Calculated properties

CsKSr2Cl6 [Pmmn] by r2SCAN+rVV10 => formation energy from the elements -2.7 eV atom⁻¹